hydroxylated α-cristobalite SiO$_{2}$(101) (single silanols, 4.9 OH/nm²), band of the Si-O stretch of OH bonded to Hf and Si (one mode per cell) at the reacting site after the step O-HfCl2(OH)* + H2O → O-HfCl(OH)2* + HCl (earlier: HfCl4 binds at O-H and loses Cl as HCl, then H2O replaces the grafted group's Cl with OH, releasing HCl), computational cell 1.6 nm² in area by GGA-PBEsol (remark: not checked against measurements; the product may have lower forms) -> surface-normal component of the infrared intensity per cell 28 km/mol
(0001)-oriented β-Si$_{3}$N$_{4}$ with 6.0 NH$_{2}$ and 6.0 NH surface species per nm², band of the wag of H bonded to two B (mixed with the twist of BH2 bonded to B and N; wag of BH2 bonded to B and N; one mode per cell) at the reacting site after the step N-H* + B2H6 → N-B2H5* + H2, computational cell 1.5 nm² in area by rev-vdW-DF2 (remark: not checked against measurements; the product may have lower forms) -> surface-normal component of the infrared intensity per cell 12 km/mol
otherwise hydrogen-terminated Si(110) surface, band of the twist of SiH2 bonded to Ge and Si (mixed with the rock of SiH3 bonded to Si; one mode per cell) at the reacting site after the step Si2H6(g) → Si2H5* + H* (at two bonded surface atoms (bare Si and bare Ge)), computational cell 1.3 nm² in area by r²SCAN+rVV10 (remark: not checked against measurements; the product may have lower forms) -> surface-normal component of the infrared intensity per cell 1.0 km/mol
bare ruthenium (0001) substrate, band of the Si-C stretch of CH3 bonded to Si (the lower in wavenumber of 2 such; one mode per cell) at the reacting site after the step SiMe3* → SiMe2* + Me* (earlier: SiMe3(NMe2) dissociates at its bond to NMe2), computational cell 1.0 nm² in area by r²SCAN+rVV10 (remark: not checked against measurements; the product may have lower forms) -> surface-normal component of the infrared intensity per cell 1.2 km/mol